Rb2PdAsP (P2_1/m, monoclinic), (001)-plane biaxial strain: -2.4%
functional: PET-MAD-S 1.6 (machine-learned potential)
atomic volume: 29.2 Å^3/atom